- AuAlClBr3, S atom occupying a Br lattice site (site 2 of 3) in a sheet, 1-in-18 replacement: TASK (remark: doubtful) electron affinity 6.18 eV
- CaAgAl6 (space group P4/mmm), neutral Ag-on-Ca antisite, 32-atom supercell, elemental reference states: DFT-PBEsol formation energy 2.59 eV
- Ti2AgAl3 (space group P3m1), neutral Ti-on-Ag antisite, 24-atom cell, from the pure elements: vdW-DF (remark: doubtful: it includes the strain energy of another functional's geometry) formation energy -0.21 eV
- LiVO2 (space group I41/amd): PBEsol+DMFT largest lasting moment of a d shell in the paramagnet 1.630 μB, largest instantaneous moment of a d shell 2.067 μB
- CoPtCu2(110) surface (space group P4mm), 3.8 Å thick film: DFT-PBEsol work function 5.17 eV
- YScCSe(11-20) surface (space group P6_3mc), 3.6 Å thick film: DFT-r2SCAN electron affinity 2.30 eV
- Co5Ni4Cu3 (space group Cm): DFT-PBEsol formation energy 0.07 eV/atom
- ordered Ga0.2Al0.8N(110) surface (space group I4/m), 18.3 Å thick film: PET-OMat-S (machine-learned potential) surface energy 2.03 J/m2
- BaSrTe2 (space group R3m), (11-20) surface, 11.7 Å film: HISS computed band gap 2.79 eV
- Sr3Ca4, (101) thin film, thickness ≈ 9 Å, indexed as {710} in the underlying cubic cell, Ba substituted for the outermost Ca: DFT-HSE06 computed band gap 0.00 eV
- PdAuAgCu (space group P4mm): DFT-PBEsol lowest optical phonon at the zone centre (negative if imaginary) 86.50 cm⁻¹
- ordered GeS0.125Se0.625Te0.25 (space group Pm), Sb atom occupying a Ge lattice site (site 6 of 8), 1-in-16 replacement: r²SCAN+rVV10 lattice constant a 8.879 Å, lattice constant b 3.884 Å, lattice constant c 12.18 Å, mean distance from the doped site to its 3 nearest neighbours 2.763 Å, change in volume per atom -0.367 %
- La5SnTe4 (space group I4/m): DFT-PBEsol (remark: without LO-TO splitting) highest zone-center phonon frequency 153 cm-1
- ordered CuGaSe1.5Te0.5 (space group C2), Pb atom occupying a Ga lattice site, 1-in-8 replacement: DFT-r2SCAN lattice constant a 12.86 Å, lattice constant b 5.753 Å, lattice constant c 5.752 Å, mean distance from the doped site to its 4 nearest neighbours 2.830 Å, change in volume per atom 2.816 %
- TaNbCu3Al3 (space group P4mm), Au atom occupying a Cu lattice site (next to 2 Al, 6 Cu, 2 Nb and 2 Ta), 1-in-12 replacement: DFT-HSE06 density of states within about 0.4 eV of the Fermi level 0.402 states/eV per atom
- full-Heusler FeCo2Ge, As atom occupying a Co lattice site, 1-in-16 replacement: DFT-r2SCAN substitution energy 3.63 eV
- BaI2O6 (space group C2/c), (010) surface, 7.9 Å film: sX-LDA ionization energy 7.74 eV
- ramsdellite TiO2, H atom occupying an O lattice site (site 2 of 2), 1-in-16 replacement: DFT-PBEsol computed widest gap near the Fermi level 2.487 eV, computed gap between filled and empty levels 0.000 eV; vs measured: undoped TiO2 (phase not stated): band gap 3.0 eV (bulk)
- RuIrO4 (space group I4_1md): PBEsol+DMFT largest lasting moment of a d shell in the paramagnet 0.349 μB, largest instantaneous moment of a d shell 1.498 μB
- Pt9AgCu2 (space group P4/mmm), neutral Ag-on-Cu antisite, 48-atom supercell: DFT-r2SCAN mean outward shift of the defect site's first shell of neighbours 0.047 Å, largest shift of a host atom 0.053 Å
- Mn2Zn5 (space group C2/c), (001) surface, 10.2 Å film: DFT-PBEsol (remark: not the ground state) surface energy 1.66 J/m2
- Mg2IrAl3 (space group P6_3/mmc): DFT (LDA) density of states within about 0.4 eV of the Fermi level 0.395 states/eV per atom
- Zr3Nb2N5(100) surface (space group C2/m), 13.8 Å thick film: DFT-r2SCAN mean distance to the nearest neighbour 2.160 Å, distance between the film's outermost nuclei 12.59 Å, shortest distance between two atoms 2.016 Å
- Hf6InN (space group R-3): DFT-r2SCAN density of states within about 0.4 eV of the Fermi level 0.709 states/eV per atom
- Sc4CoCu3(110) surface (space group P4/mmm), 8.9 Å thick film: DFT-PBEsol net magnetic moment 0.00 μB/atom
- SrCaZnPAs (space group Cmc2_1), Cd atom occupying a Zn lattice site, 1-in-6 replacement: DFT-HSE06 computed widest gap near the Fermi level 1.484 eV, computed gap between filled and empty levels 1.484 eV
- ordered Sc0.5In0.5N(11-20) surface (space group P3m1), 7.1 Å thick film: DFT-HSE06 mean distance to the nearest neighbour 2.054 Å, distance between the film's outermost nuclei 5.440 Å, shortest distance between two atoms 1.948 Å
- VCuAl (space group P4/nmm), Zr substituting for V, 1 in 8: MACE-MPA-0 (machine-learned potential) substitution energy 0.93 eV
- Pt5Cu3 (space group P1): DFT-r2SCAN lattice constant a 4.688 Å, lattice constant b 4.698 Å, lattice constant c 5.400 Å
- RbF2 (space group I4/mmm), O atom occupying a F lattice site, 1-in-16 replacement: DFT-PBEsol substitution energy 1.54 eV
- ordered In0.875Al0.125As0.625Sb0.375 (space group Pm), Ge atom occupying a Sb lattice site (site 1 of 3), 1-in-6 replacement: DFT-HSE06 computed gap between filled and empty levels 0.000 eV
- VNi2Ge (space group P21/m), (010) surface, 5.7 Å film: r²SCAN-L (remark: doubtful: it includes the strain energy of another functional's geometry) surface energy 1.74 J/m2